[DFT-r2SCAN] (100)-oriented YbPb surface in P4/mmm, tetragonal, terminated by a half layer of Yb over Pb: surface formation energy = 0.89 J m-2
[DFT-r2SCAN] (100)-oriented SrMg₄Ge₂ surface in P4₂/mnm, tetragonal, terminated by a half layer of Sr over Mg: surface formation energy = 0.92 J m-2
[r²SCAN+rVV10] (101̄)-oriented Sn₂S₃ surface in P2₁/m, monoclinic, terminated by SnS over S: surface formation energy = 0.18 J m-2
[r²SCAN+rVV10] (210)-oriented NbTe₄ surface in P4/mcc, tetragonal, terminated by Te over Te, a half layer of Te and Te: surface formation energy = 0.31 J m-2
[DFT-r2SCAN] (011̄1)-oriented GeSiO₄ surface in P3₁21, trigonal, terminated by a half layer of GeO₂ over GeO₂ and Si: surface formation energy = 1.28 J m-2
[DFT-r2SCAN] (010)-oriented Y₃Zn₃Al₂ surface in Cmcm, orthorhombic, terminated by 2 Y over 2 Zn: surface formation energy = 1.03 J m-2
[DFT-r2SCAN] alpha-Ta2C in P-3m1, (0001) surface, ending in Ta over C: surface formation energy = 3.13 J m-2
[r²SCAN+rVV10] (101)-oriented ZnIn₂SnSb₄ surface in I4̄2m, tetragonal, terminated by a half layer of Zn over Sb: surface formation energy = 0.72 J m-2
[DFT-r2SCAN] (001)-oriented HfTi₂N₂ surface in Immm, orthorhombic, terminated by a half layer of Hf over N: surface formation energy = 2.63 J m-2
[r²SCAN+rVV10] (111)-oriented rock-salt LaSb surface, terminated by a half layer of La over Sb: surface formation energy = 1.43 J m-2
[DFT-r2SCAN] Be5Te3Se2 in I-4m2, (001) surface, ending in half a plane of Be over Se, Be and Te: surface formation energy = 0.75 J m-2
[DFT-r2SCAN] (110)-oriented TiFeIrIn surface in F4̄3m, cubic, terminated by TiFeIrIn over TiFeIrIn: surface formation energy = 1.65 J m-2
[DFT-r2SCAN] (001)-oriented ZrPd₂ surface in I4/mmm, tetragonal, terminated by Pd over Zr: surface formation energy = 1.71 J m-2
[r²SCAN+U] Mn₂VO₃(PO₄) in Cm, monoclinic, (010) surface, terminated by Mn over O: surface formation energy = 0.77 J m-2
[DFT-r2SCAN] (001)-oriented alpha-BaAlF₅ surface, terminated by 2 F over Ba: surface formation energy = 0.41 J m-2
[DFT-r2SCAN] (100)-oriented K₄SrU₃O₁₂ surface in Im3̄m, cubic, terminated by a half layer of K₄O₂ over O: surface formation energy = 0.78 J m-2